DFT results

A surface O atom (bonded to 2 Ti, and to Si of the adsorbate; 0.7 Å below the adsorbate-free surface's top heavy atom) beside intact adsorbed Si(nPr)Cl3 on TiO2(001) (anatase, hydroxylated, terminal OH at 4.7 nm⁻²) (at a coverage of 0.78/nm²) was studied in PBEsol ΔSCF on r2SCAN+rVV10 geometries (remark: its lab check passed, but had no case like this; the real surface's full reconstruction is left out), where its O 1s core ionization energy (relative to the vacuum level of the surface with no adsorbate, calibrated using one experimental peak) equals 536.69 eV and its O 1s chemical shift referenced to the substrate's own O 1s line equals 1.00 eV.
The reaction O-SnBr3* + H2O → O-SnBr2(OH)* + HBr (co-reactant's ligand exchange; following O-H* + SnBr4 → O-SnBr3* + HBr; the grafted Sn is bonded to one O of the surface) on α-cristobalite SiO2(101) surface with 4.9 single silanol groups/nm² (slab area 1.63 nm² per cell) was studied in r2SCAN+rVV10 (remark: this method missed its lab check on barriers), where its activation energy E_a measured from the adsorbed state equals 1.15 eV, its transition state energy E_TS referenced to the non-interacting reactants equals 0.11 eV, its reverse activation energy relative to the adsorbed products equals 0.07 eV and its overall activation energy (maximum energy increase from any state to any later state, including desorption) equals 1.56 eV.
Within optB88-vdW//rev-vdW-DF2, the decomposition of surface-bound CH3CH(CH3)OH to surface-bound CH3CH(CH3)O and H on Mo(110) with 5.3 coadsorbed Br atoms per nm² (cell cross-section 1.12 nm^2) (remark: the same calculation in rev-vdW-DF2 missed its lab check on clean surfaces' barriers; any barrier to entering the layer is left out) is found to have an apparent activation energy relative to the gas-phase reactant of -0.37 eV.
Within r2SCAN+rVV10//rev-vdW-DF2, CH2CHCH adsorbed on Ni-terminated δ-Ni2Si(100) (axes b < a < c) precovered with 11.5 Si per nm² (cell cross-section 1.05 nm^2) (remark: the same calculation in rev-vdW-DF2 missed its lab check on clean surfaces; the surface itself rearranges) is found to have an E_f (vs. CH4(g), H2(g)) of 2.52 eV and an E_ads − E_ads(clean surface), positive if weaker of -0.53 eV.
Within r2SCAN+rVV10, a surface Hf atom (bonded to 5 O, and to F of the adsorbate; 1.4 Å below the adsorbate-free surface's top heavy atom) beside intact adsorbed CHF3 on HfO2(001) (monoclinic, clean surface) (at a coverage of 0.95/nm²) (remark: the surface is metastable, as it has a lower form; a bond of the surface opens) is found to have a shortest Hf-O bond distance of 1.96 Å, a distance from Hf to its farthest bonded O neighbor of 2.25 Å and a substrate–adsorbate bond distance d(Hf–F) of 2.35 Å.
Within r2SCAN, a Ga dangling bond back-bonded to three As atoms near the Al2O3/In0.5Ga0.5As(110) interface (1.2 Å into the In0.5Ga0.5As from interface 1, the upper (110) face of In0.5Ga0.5As against Al2O3, total charge +1, reaction: Ga-H + H on an anion → bare Ga + H2) (remark: one path at one site in one model; an end point may not be fully relaxed; not checked against measurements) is found to have a forward barrier height of 1.16 eV.
Within PBEsol on HSE06 geometries, Ni on Al's site in α-Al2O3 (space group R-3c) (charge 0, spin 1/2, about C1 symmetry, nucleus: O with 3 Al at 1.84 to 1.94 Å and 1 Ni at 1.94 Å, 1.94 Å from the atom with the most spin) is found to have an a_iso(¹⁷O) of -36.1 MHz, a ¹⁷O dipolar hyperfine coupling T (A∥ = a_iso + 2T) of -10.6 MHz and a local spin population from Voronoi analysis of 0.058 electrons.
a free-standing (110) film of 6 cation layers cut from non-polar orthorhombic (Pbcn) ZrO2 (indexed on a 5.0 × 5.6 × 5.2 Å cell, bare, held to its symmetry) was studied in LDA on r2SCAN+rVV10 geometries (remark: not checked against measurements), where its relative energy of the parent bulk polymorph, referenced to bulk monoclinic P21/c equals 198.1 meV per cation.
A C atom (in C6H6N; bonded to H and 2 C; one of 4 alike) of reacted aniline (split into C6H6N (on Si) and H (on N)) on beta-Si3N4 (10-10) (clean surface) (at a coverage of 0.76/nm²) was studied in r2SCAN on r2SCAN+rVV10 geometries (remark: other products may be lower), where its ground-state partial charge on C from Bader analysis equals 0.06 e and its peak-to-peak variation of the initial-state carbon 1s shift among like atoms equals 0.59 eV.
Within r2SCAN+rVV10, the reaction P(SiH3)3(g) → P(SiH3)2* + SiH3* (dissociative adsorption) at neighbouring atoms of two dimers in one row (bare Si and bare Si) on otherwise hydrogen-terminated Si(001) 2x1 surface (periodic surface cell, 2.36 nm²) is found to have a ΔZPE‡ (transition state minus adsorbed state) of -0.03 eV, a ZPE correction to the transition state energy, referenced to the separated reactants of -0.01 eV, a ZPE correction to the adsorption energy of the unreacted adsorbed state of 0.02 eV and a ZPE correction to the reaction energy, separated reactants → product of 0.01 eV.
An O atom (bonded to 3 Ga; 3.20 Å from the defect) at an O vacancy holding two H (charge +2; as one H on metal and a hydroxyl; the missing O was bonded to 3 Ga; nearest metals Ga at 1.8 Å, Ga at 1.8 Å, Ga at 2.3 Å, Ga at 2.9 Å and Ga at 3.3 Å) in amorphous Ga2O3 was studied in HSE06 on r2SCAN geometries (remark: such values missed their lab check; a learned potential made the glass), where its ¹⁷O quadrupolar coupling constant C_Q equals 4.53 MHz.
Within r2SCAN+rVV10, a loss peak (mostly the O-C stretch of CH3 bonded to O) in the infrared difference spectrum (after less before, reacting groups only, field normal to the surface, 20 cm-1 line width) of the step OMe* → O* + CH3* (earlier: OMe is adsorbed alone) on uncovered (111) face of rhodium (supercell cross-section 1.0 nm²) (remark: such values missed their lab check in r2SCAN+rVV10; the product may have lower forms) is found to have a harmonic frequency ω of 1010 cm^-1.
Within optB88-vdW//rev-vdW-DF2, H2 adsorbed on Ru(10-15) precovered with 2,3-dimethylbutadiene at 1.8 molecules per nm² (1.69 nm² cell, dmbd: 2,3-dimethylbutadiene) (remark: the same calculation in rev-vdW-DF2 missed its lab check on clean surfaces; an adsorbed state may be short-lived; it may split as it lands) is found to have an E_ads (negative if bound) of -0.48 eV.
Vacancy-assisted lithium migration in Al2Pt (space group Fm-3m) (occupying the Al lattice site, associated with a missing Al atom) was studied in optB86b-vdW on r2SCAN geometries (remark: the same calculation in r2SCAN missed its lab check), where its extrinsic diffusion activation energy (fixed vacancy concentration) equals 0.89 eV.
The band of the symmetric C-H stretch of CH3 bonded to Al (one mode per cell) at the reacting site after the step O-H* + O-AlMe2* → (O)2AlMe* + CH4 (earlier: AlMe3 monomer binds at O-H and loses Me as CH4) on amorphous InGaZnO4 with 6.9 OH per nm² (1.2 nm² cell) was studied in PBEsol (remark: not checked against measurements; one small patch, and a learned potential made the glass; another conformer than in r2SCAN+rVV10; the product may have lower forms; rough, from few k-points), where its absolute IR intensity A per cell (E ∥ surface, both directions summed) equals 9.4 km/mol.
Within B3LYP-D4/C-PCM, the aqueous oxidation of the Si-Ge bond of SiH(OH)2-GeH3 (a cluster model of SiGe) by H2SO5 (3 further explicit waters, etchant at 1 mol/L, its parts already together, multistep oxidation) (remark: this method missed its lab check; ωB97M-V's barriers for Ge and SiGe are far above those from measured etch rates) is found to have an increase in Gibbs energy at 25 °C across the pair of points setting the barrier in ωB97M-V of 52.0 kJ mol⁻¹.
Within r2SCAN+rVV10 with HSE06 band edges, the silicon interstitial (Si(i)) in Bi3SbTe6 (space group R-3m) (ordered alloy) (remark: a lower state may be missing; a further charge may be stable; this method missed its lab check) is found to have a most positive stable charge of 4 e and a lowest stable charge state of 0.00 e.
Within ωB97X-D3(BJ), the transition state of the gas-phase ligand exchange Mo(CH2CHCH2)4 + SiH3N(CH3)2 → Mo(CH2CHCH2)3(N(CH3)2) + SiH3CH2CHCH2 (singlet path) is found to have a length of the breaking Mo–C bond of 2.61 Å, a Mayer bond order (MBO) of the Mo–C bond being broken of 0.36, a length of the breaking Si–N bond of 1.86 Å, a Mayer bond order (MBO) of the Si–N bond being broken of 0.72, a length of the forming Mo–N bond of 2.31 Å and a Mayer's bond order for the nascent molybdenum-nitrogen bond of 0.38.
Within PBEsol (partly with r2SCAN force constants) + T-matrix and Boltzmann transport, indium substituting for carbon (In(C)) in zinc-blende CSi (charge state +1, 2 unpaired electrons, free-carrier scattering neglected) (remark: the same calculation in r2SCAN missed its lab check on dopants that give free carriers; the defect's scattering is probably a little low; leaves out scattering by the defect's spin or reorientation; may not be converged in the phonon mesh; rough, as it's largely extrapolated to long waves; rough, as its electronic state depends on the k-points) is found to have a phonon thermal conductivity at 300 K and a defect density of 1 × 10²¹ cm⁻³ of 38.0 W/m-K.
Within r2SCAN with half a core hole, an O atom (neighbours Ga at 1.79 Å (which has 4 O), In at 2.00 Å (4 O); 2.5 Å from the defect) at an O vacancy (charge +2; the missing O was bonded to 4 Ga; nearest metals Ga at 2.2 Å, Ga at 2.3 Å, Ga at 3.1 Å, Ga at 3.1 Å and Ga at 3.1 Å) in a-In-Ga-O (cation ratio In:Ga = 1:5) (broadened by 1 eV, energy scale aligned to the experimental peak of ZnO) (remark: such values missed their lab check; a learned potential made the glass; includes a lasting rearrangement of the glass) is found to have a location of the 5th of 5 maxima in the O K-edge absorption cross-section of 545.5 eV.
An O atom (bonded to 3 In; 2.75 Å from the defect) at interstitial H (charge -1; as a hydroxyl; nearest metals Zn at 2.6 Å, In at 2.6 Å, In at 2.7 Å, In at 2.8 Å and In at 2.8 Å) in a-In-Zn-O (cation ratio In:Zn = 5:1) was studied in r2SCAN (remark: not checked against measurements; a learned potential made the glass; it may ionize in a larger cell; metals trap two of the electrons, and in HSE06 such forms are almost never as stable as charge +1; includes a lasting rearrangement of the glass; without the cell's charged background, about 0.2 eV higher per unit of positive charge; with the core hole its sign may differ), where its ΔE_B(O 1s, initial state) with respect to the pristine-film O average equals -0.90 eV and its change in the atom's initial-state O 1s binding energy on introducing the defect equals -0.16 eV.
An O atom (bonded to 1 Ga and 3 Zn; 3.53 Å from the defect) at interstitial H (charge +1; as a hydroxyl; nearest metals Zn at 2.3 Å, Zn at 2.3 Å, Zn at 2.5 Å, Zn at 2.6 Å and Zn at 2.6 Å) in a-Ga-Zn-O (cation ratio Ga:Zn = 1:5) was studied in LAK on r2SCAN geometries (remark: such values missed their lab check; a learned potential made the glass), where its ¹⁷O quadrupolar coupling constant C_Q equals 3.27 MHz.
Ge on Y's site next to N on O's site in cubic Y2O3 (space group Ia-3) (charge -2, on the Y site with 6 O at 2.28 Å, atom: Y with 5 O at 2.18 to 2.38 Å and 1 N at 2.36 Å, 2.4 Å from the defect) was studied in PBEsol ΔSCF on r2SCAN geometries (remark: such values missed their lab check, which had only other elements), where its yttrium 3d core-electron binding energy minus its value at the same site in the defect-free lattice equals -0.90 eV and its Y 3d core-level shift with respect to the site-averaged pristine bulk value equals -0.93 eV.
The V_Si–F complex in Si2Zr (space group Cmcm) (energetically most favorable Si site) was studied in r2SCAN+rVV10 on rescaled r2SCAN geometries (remark: not checked against measurements), where its log₁₀ c_v for 50% F trapping at 100 °C (c_v in vacancies per host atom) equals -27.5, its log₁₀ c_v for 50% F trapping at 400 °C (c_v in vacancies per host atom) equals -15.6 and its log₁₀ c_v for 50% F trapping at 800 °C (c_v in vacancies per host atom) equals -10.1.
Within ωB97M-V/SMD//B3LYP-D4, the aqueous cleavage of the Si-H bond of SiH(CH3)2-H (a cluster model of hydrogen-rich SiC or SiCO) by HF (explicit solvation by 3 extra waters, 1 molar etchant, direct channel, not via an adduct) (remark: this method missed its lab check) is found to have a Gibbs free energy barrier at 25 °C (largest rise from the reactants or any preceding minimum) of 107.1 kJ mol⁻¹, a log₁₀(k_TST/s⁻¹) per bond (25 °C, [etchant] = 1 M) of -6.0 and a log10 k_Eyring (second order, per bond, k in L mol⁻¹ s⁻¹, dilute limit, 25 °C) of -6.0.
A Zn atom (bonded to 4 O; 2.75 Å from the defect) at interstitial H (charge -1; as a hydroxyl; nearest metals Zn at 2.3 Å, Zn at 2.4 Å, Zn at 2.4 Å, In at 2.7 Å and Zn at 2.8 Å) in a-In-Zn-O (cation ratio In:Zn = 1:3) was studied in LAK on r2SCAN geometries (remark: such values missed their lab check; a learned potential made the glass; it may ionize in a larger cell; metals trap two of the electrons, and in HSE06 such forms are almost never as stable as charge +1; includes a lasting rearrangement of the glass), where its ⁶⁷Zn C_Q equals -7.3 MHz.
Within harmonic transition-state theory on r2SCAN+rVV10//rev-vdW-DF2, the reaction SiH3Cl* → SiH3* + Cl* on Si-terminated IrSi(011) (axes b < a < c) precovered with 4.4 PF3 per nm² (1.57 nm² cell) (remark: the same calculation in rev-vdW-DF2 missed its lab check on clean surfaces' barriers; an adsorbed state may be short-lived; only an estimate, as no saddle converged) is found to have a log10(k_rev/s⁻¹) at 300 °C, per site at unit coverages of 2.1.
the gas-phase formation of GeClI3 and HCl from GeCl2I2 and HI by protonolysis was studied in ωB97M-V//ωB97X-D3(BJ), where its ΔH_r(T = 298 K) equals -7.6 kJ mol⁻¹, its reaction free energy ΔG at 100 °C and 1 bar equals -4.5 kJ mol⁻¹, its reaction free energy ΔG at 200 °C and 1 bar equals -3.3 kJ mol⁻¹, its reaction free energy ΔG at 300 °C and 1 bar equals -2.0 kJ mol⁻¹ and its reaction free energy ΔG at 400 °C and 1 bar equals -0.7 kJ mol⁻¹.
An O atom (bonded to 1 In and 3 Zn; 2.86 Å from the defect) at interstitial H (charge -1; as a hydroxyl; nearest metals Zn at 2.3 Å, Zn at 2.4 Å, Zn at 2.5 Å, In at 2.5 Å and Zn at 2.8 Å) in non-crystalline In–Ga–Zn oxide with [In]:[Ga]:[Zn] = 5:1:6 was studied in HSE06 on r2SCAN geometries (remark: such values missed their lab check; a learned potential made the glass; it may ionize in a larger cell; metals trap two of the electrons, and in HSE06 such forms are almost never as stable as charge +1), where its ¹⁷O quadrupolar coupling constant C_Q equals 2.51 MHz.
Within PBE0-D3(BJ)/SMD//B3LYP-D4, the aqueous cleavage of the Zr-O bond of ZrF3-OZr(OH)3 (a cluster model of ZrO2) by HF2⁻ (3 further explicit waters, etchant at 1 mol/L, a path on which the metal first binds the new group) (remark: this method missed its lab check; includes the metal's uptake of water; the metal may hold too few waters; forms with a further bridge, which can be much lower, were left out) is found to have a relative Gibbs free energy of transition state 2 vs. separated reactants, Zr–F bond forming and Zr–O bond breaking, at 25 °C of -70.1 kJ mol⁻¹.
The iron-vacancy pair (Fe(Ga)–Va(N)) in hexagonal GaN (net magnetization 5 μB (q = +3), 4 μB (q = +2), metastable geometry for q = +2) was studied in HSE06 (remark: such values missed their lab check), where its PL band width W(0 K) for electron capture by the +3 state equals 0.40 eV.
Within rev-vdW-DF2, MoF6 adsorbed on the clean Ta(110) surface (coverage 0.81 per nm², reacted: split into MoF4 (on Ta) and 2 × F (on Ta), 2 Mo-F bonds opened) (remark: the same calculation in r2SCAN+rVV10 missed its lab check; other products may be lower) is found to have an E_ads for reactive adsorption from the gas phase (negative if exothermic) of -7.05 eV.